DFT results

At the r2SCAN on HSE06 geometries level, the point defect Se_C in cubic C (Fd-3m) (charge +1, spin 1/2, about Cs symmetry, nucleus: C with 4 C at 1.54 to 1.57 Å, 2.95 Å from the atom with the most spin, mean of 2 alike) (remark: in a test radical the isotropic part was over 25% off the all-electron value) shows a ¹³C Fermi contact term a of 41.1 MHz and a ¹³C anisotropic hyperfine parameter b (A∥ = a + 2b) of 1.00 MHz.